DFT results

[r²SCAN+rVV10] clean anatase TiO₂(101) surface, surface Ti atom (bonded to 5 O, and to O of the adsorbate; 0.7 Å below the adsorbate-free surface's top heavy atom) beside intact adsorbed H2O2, adsorbed at a surface density of 0.86 × 10¹⁴ per cm²: shortest bond length Ti-O = 1.82 Å, longest bond length Ti-O = 2.08 Å, bond length Ti-O (to the adsorbate) = 2.25 Å